DFT results

Cd$_6$PdO$_8$ [Fm-3m] by r2SCAN+rVV10 -> modulus of rigidity 51 GPa, modulus of elasticity 136 GPa
YSi$_3$ [I4/mmm] by r²SCAN -> modulus of rigidity 54 GPa, modulus of elasticity 136 GPa